Al7BN8 (No. 8), As at an interstitial site, ordered phase of the alloy | HSE06 hybrid DFT | closest arsenic–nitrogen distance, charge state +3: 1.81 Å | closest arsenic–nitrogen distance, charge state +2: 1.88 Å | closest arsenic–nitrogen distance, charge state +1: 1.92 Å | closest arsenic–boron distance, charge state 0: 1.90 Å | closest arsenic–boron distance, charge state -1: 1.91 Å | closest arsenic–boron distance, charge state -2: 1.86 Å